First-principles data

According to HSE, β-yttrium pyrosilicate has a calculated smallest direct gap of 6.607 eV.
At the SevenNet-0+D3(BJ) (machine-learned potential) level, beta-BaHfP2O8 shows a formation energy of -2.96 eV per atom.
According to HSE, RbVOBrCl3 (P1, No. 1) has a volume of 30.5 Å³ per atom.
According to GGA-PBEsol, Na2MnSnCl6 (R3, No. 146) (keeping the Na2MnSnBr6 lattice) has a largest spin moment on one atom of 4.431 μB.
At the r²SCAN level, indium(III) oxide (Pnnm, No. 58) shows a density of 5.131 g/cm³, a mean distance to the nearest neighbour of 2.043 Å, a lattice constant a of 3.956 Å, a lattice constant b of 11.50 Å, a lattice constant c of 3.950 Å and a mean distance from the In site to its 4 nearest neighbours of 2.124 Å. Experimentally, In2O3 (D5_3, Ia-3) has a density of 7.179 g/cm³.
According to optB88-vdW, AgAuTe2 (P3m1, No. 156) has a volume of 32.0 Å³ per atom.
At the GGA-PBEsol level, scandium dioxide (P-1, No. 2) (+2% uniaxial deformation along [001]) shows a lowest optical phonon at the zone centre (negative if imaginary) of 74.03 cm⁻¹.
At the r2SCANh level, MnSe (Cmc21) shows a largest spin moment on one atom of 4.490 μB.
According to r²SCAN, HfNi6Sn (P-6m2, No. 187) has a density of states within about 0.2 eV of the Fermi level of 0.446 states/eV per atom.
At the GGA-PBEsol level, SrRhGe3 (I4mm, No. 107) shows a density of states within about 0.2 eV of the Fermi level of 0.349 states/eV per atom, a shear modulus (Hill average) of 40.90 GPa, a Young's modulus (Hill average) of 106.7 GPa, an elastic constant C11 of 143.5 GPa, an elastic constant C12 of 54.80 GPa and an elastic constant C13 of 67.33 GPa.
According to GGA-PBEsol, Ag5SnSb (P4/mmm, No. 123) has a lowest optical phonon at the zone centre (negative if imaginary) of 21.14 cm⁻¹.
At the GGA-PBEsol level, ordered HgS0.25Se0.5Te0.25 (R3m, No. 160) shows a shear modulus (Hill average) of 13.98 GPa, a Young's modulus (Hill average) of 38.34 GPa, an elastic constant C11 of 72.99 GPa, an elastic constant C12 of 39.61 GPa, an elastic constant C13 of 35.42 GPa and an elastic constant C33 of 80.53 GPa.
At the SOGGA11 level, antimonselite (antimony triselenide) ((100) plane strained biaxially by -2%) shows a calculated band gap of 0.95 eV. Measurements on unstrained Sb2Se3 (orthorhombic, Pnma) find a band gap of 1.2 eV.
At the PET-MAD-S 1.6 (machine-learned potential) level, germanium carbide (R3m, No. 160) shows a volume of 11.9 Å³ per atom.
According to HSE12s, Nb2B (R3m, No. 160) has a density of states within about 0.2 eV of the Fermi level of 0.530 states/eV per atom.
According to TPSS, Sr2AsBr (R-3m, No. 166) ((0001) plane strained biaxially by +2.4%) has an energy relative to the unstrained cell of 7.296 meV/atom and a mean in-plane stress, positive in tension of 1.414 GPa.